[PBEsol on HSE06 bands+SOC] ordered ZnS0.5Te0.5 (P-4m2), biaxially strained by +1.5% in the (001) plane: electron mobility at 300 K (mean over directions) = 518.9 cm²/(V s), electron mobility at 300 K (in the strained plane, on average) = 497.0 cm²/(V s), electron mobility at 300 K (normal to the strained plane) = 562.7 cm²/(V s), hole mobility at 300 K (mean over directions) = 155.9 cm²/(V s), hole mobility at 300 K (in the strained plane, on average) = 189.1 cm²/(V s), hole mobility at 300 K (normal to the strained plane) = 89.70 cm²/(V s)
[PBEsol on HSE06 bands+SOC] rock-salt CaS, biaxially strained by +0.8% in the (001) plane: electron mobility at 300 K (mean over directions) = 75.90 cm²/(V s), electron mobility at 300 K (in the strained plane, on average) = 77.38 cm²/(V s), electron mobility at 300 K (normal to the strained plane) = 72.95 cm²/(V s)
[PBEsol on HSE06 bands+SOC] zinc-blende CdSe, P = 2 GPa: electron mobility at 300 K (mean over directions) = 770.5 cm²/(V s), hole mobility at 300 K (mean over directions) = 56.58 cm²/(V s) [measured: CdSe (zincblende, F-43m) at ambient pressure: hole mobility = 10 cm²/(V s) (intrinsic); CdSe (β, F-43m) at ambient pressure: electron mobility = 500 cm²/(V s) (single crystal, 300 K, largest measured, nearly pure)]
[PBEsol on HSE06 bands+SOC] 2H-SiC, biaxially strained by +1.5% in the (10-10) plane: electron mobility at 300 K (mean over directions) = 1549 cm²/(V s), electron mobility at 300 K (in the strained plane, on average) = 1699 cm²/(V s), electron mobility at 300 K (normal to the strained plane) = 1248 cm²/(V s), hole mobility at 300 K (mean over directions) = 337.4 cm²/(V s), hole mobility at 300 K (in the strained plane, on average) = 174.2 cm²/(V s), hole mobility at 300 K (normal to the strained plane) = 663.9 cm²/(V s) [measured: unstrained SiC (phase not stated): electron mobility = 1000 cm²/(V s), hole mobility = 115 cm²/(V s)]